Computed values

* HfSnWSe6 [#1]: r²SCAN+rVV10 crystal density 7.09 g/cc, electronic density of states at the Fermi level N(E_F) 0.11 per eV per atom
* Zr2SnS6 [#12]: r²SCAN+rVV10 crystal density 3.94 g/cc, ΔE vs. competing phases 38 meV per atom, cohesive energy per atom 5.10 eV/atom
* ThCu5Sb3 [#194]: r²SCAN+rVV10 crystal density 8.40 g/cc, ΔE vs. competing phases 225 meV per atom, cohesive energy per atom 4.03 eV/atom, electronic density of states at the Fermi level N(E_F) 0.34 per eV per atom
* Bi3RhZrIr3O14 [R-3m]: DFT-PBEsol crystal density 10.19 g/cc, ΔE vs. competing phases 40 meV per atom, electronic density of states at the Fermi level N(E_F) 0.38 per eV per atom